PBE predicts that a sheet of MoReS4 (Pm) (2 layers) has a calculated band gap of 0.00 eV.